Calculated properties

hydroxylated m-HfO2(-111), 2.3 terminal OH nm⁻² and 2.3 bridging OH nm⁻², ordered monolayer of the silanetriol C18H40O3Si (O-H* + R-Si(OH)3 → O-Si(OH)2R* + H2O, R = octadecyl), packing density 2.29 molecules/nm², 1 per supercell by optB88-vdW on rev-vdW-DF2 geometries (remark: this kind of calculation missed its lab check; such changes were mostly too negative; the silanes aren't cross-linked; protons moved, so the layer isn't quite the equation's product; includes a rearrangement of the surface) → change in work function on coating (the step in the vacuum level, with no band bending) -1.31 eV
dissociation of adsorbed O2 into 2 O adatoms on Ir(211) at a Cp coverage of 1.6 nm⁻², 1.82 nm² surface supercell by r2SCAN+rVV10//rev-vdW-DF2 (remark: not checked against measurements) → reaction energy (each species adsorbed separately) -2.79 eV